Computed values

When InMnGaF6 (space group P312) (ε_biax = +1.5% in the (0001) plane) is calculated with mTASK, the calculated band gap is 5.48 eV.
When Rh2Cl2I3Br (space group P1) is calculated with r2SCAN+D3(BJ), the E_f is -0.74 eV/atom.
When TiSn (space group P6_3/mmc) is calculated with vdW-DF-C09, the mean atomic volume is 21.9 Å3/atom.
When SnGeSeTe (space group P21/m) is calculated with AK13 (remark: doubtful), the electron effective mass is 0.37 m_e.
We ran DFT (r2SCAN) on rutile NbO2 (space group P42/mnm) (remark: doubtful) and found that its average nearest-neighbor distance ⟨dNN⟩ is 2.006 Å.
When Na2TiCrTe4 (space group P2/m) is calculated with WC (remark: doubtful), the mean density of states in a window of roughly ±0.2 eV centred on EF is 0.433 states/eV per atom.
We ran r2SCAN-L on SnSi3O8 (space group Cmmm) and found that its mean atomic volume is 8.9 Å3/atom.
We ran DFT (r2SCAN) on Pt5GaP (space group P4/mmm) (ε_[110] = -4.5%, uniaxial) and found that its mean atomic volume is 14.8 Å3/atom.